Calculated properties

CaRhBi (Pnma), (201) surface by r2SCAN+rVV10 -> vacuum work function 3.4 eV
Nb5As4 (I4/m), (2 1 0)-oriented surface by r2SCAN meta-GGA -> vacuum work function 4.0 eV
Ca3Mg7Pt4 (C2/m), (20-3) surface by r2SCAN meta-GGA -> vacuum work function 3.1 eV
Ni7Ga3 (C2/m), (001) surface by r2SCAN meta-GGA -> vacuum work function 4.4 eV
VBe4 (I4/mmm), (2 1 3)-oriented surface by r2SCAN meta-GGA -> vacuum work function 4.4 eV
YNiGa4 (Cmcm), (112) surface, no spin by r2SCAN meta-GGA -> vacuum work function 4.2 eV
NbGaGe (Fdd2), (0 1 0)-oriented surface by r2SCAN meta-GGA -> vacuum work function 3.8 eV
IrGa2 (Fm-3m), (1 1 1)-oriented surface by r2SCAN meta-GGA -> vacuum work function 4.5 eV